Computed values

Q: What does r2SCAN+D3(BJ) give for PtNO₂F₆ (Cmmm) (+0.8% uniaxial strain along [010])?
A: The d_max from F to its first coordination shell is 1.911 Å and the mean strain normal to the load axis is -0.278 %.

Task: estimate the HSE06+D3 result for CCl₃F₃Ge (C2/m) (+2% uniaxial strain along [100]).
Answer: d_max from F to its first coordination shell 1.345 Å

Task: estimate the HSE06+D3 result for iodine pentafluoride (Cmc2₁) (+3% biaxial strain in the (001) plane).
Answer: d_max from F to its first coordination shell 1.914 Å and strain along the (001) plane normal -1.711 %

Q: What does HSE06+D3 give for PdO₂F₂ (P-1) (at 1 GPa)?
A: The d_max from F to its first coordination shell is 2.109 Å and the relative volume change is -3.439 %.